- monoclinic zirconia [No. 14], Cu interstitial (Cu<sub>i</sub>): r2SCAN change of the cell's net moment with one Cu atom added 0.00 μB
- Zn<sub>3</sub>Te<sub>2</sub>Se [No. 9], Cu interstitial (Cu<sub>i</sub>): r2SCAN+rVV10 change of the cell's net moment with one Cu atom added 0.00 μB
- CoB (cobalt monoboride) [No. 62], Cu interstitial (Cu<sub>i</sub>): r2SCAN change of the cell's net moment with one Cu atom added 0.36 μB
- hexagonal neodymium phosphate, Cu interstitial (Cu<sub>i</sub>): r2SCAN (remark: 4f moments left out) change of the cell's net moment with one Cu atom added 1 μB
- Fe4AlSi3 [P4/mmm], interstitial Cu: r2SCAN change of the cell's net moment with one Cu atom added 0.59 μB